First-principles data

We ran mBJ on wollastonite-type CaGeO₃ (+0.8% isotropic strain within the (001) plane) and found that its theoretical E_gap is 5.92 eV.